First-principles data

With r2SCAN, we obtain for TiFeRuSn [F-43m, No. 216] a rms displacement along one axis at 0 K (Ti) of 0.040 Å, a rms displacement along one axis at 0 K (Fe) of 0.039 Å, a rms displacement along one axis at 0 K (Ru) of 0.032 Å and a rms displacement along one axis at 0 K (Sn) of 0.031 Å.

Calculations on CaHfV<sub>2</sub>O<sub>8</sub> [I-4m2, No. 119] with r2SCAN yield a rms displacement along one axis at 0 K (Ca) of 0.044 Å, a rms displacement along one axis at 0 K (Hf) of 0.029 Å, a rms displacement along one axis at 0 K (V) of 0.036 Å and a rms displacement along one axis at 0 K (O) of 0.060 Å.

Calculations on GdAl<sub>3</sub>(BO<sub>3</sub>)<sub>4</sub> [R32, No. 155] with r2SCAN yield a rms displacement along one axis at 0 K (Gd) of 0.033 Å, a rms displacement along one axis at 0 K (Al) of 0.042 Å, a rms displacement along one axis at 0 K (B) of 0.049 Å and a rms displacement along one axis at 0 K (O) of 0.052 Å.

Calculations on CuHg<sub>2</sub>AlS<sub>4</sub> [I-4, No. 82] with r2SCAN yield a rms displacement along one axis at 0 K (Cu) of 0.054 Å, a rms displacement along one axis at 0 K (Hg) of 0.045 Å, a rms displacement along one axis at 0 K (Al) of 0.052 Å and a rms displacement along one axis at 0 K (S) of 0.052 Å.

Calculations on BaBi2O6 [P-31m] with r2SCAN yield a rms displacement along one axis at 0 K (Ba) of 0.040 Å, a rms displacement along one axis at 0 K (Bi) of 0.030 Å and a rms displacement along one axis at 0 K (O) of 0.061 Å.

With r2SCAN, we obtain for BaPt<sub>2</sub>S<sub>4</sub> [P2<sub>1</sub>/m, No. 11] a rms displacement along one axis at 0 K (Ba) of 0.044 Å, a rms displacement along one axis at 0 K (Pt) of 0.031 Å and a rms displacement along one axis at 0 K (S) of 0.050 Å.

Calculations on ordered BaSe<sub>0.2</sub>S<sub>0.8</sub> [Immm, No. 71] with r2SCAN+rVV10 yield a rms displacement along one axis at 0 K (Ba) of 0.039 Å, a rms displacement along one axis at 0 K (Se) of 0.045 Å and a rms displacement along one axis at 0 K (S) of 0.057 Å.

With r2SCAN, we obtain for Zr<sub>6</sub>AlTe<sub>2</sub> [P-62m, No. 189] a rms displacement along one axis at 0 K (Zr) of 0.039 Å, a rms displacement along one axis at 0 K (Al) of 0.052 Å and a rms displacement along one axis at 0 K (Te) of 0.035 Å.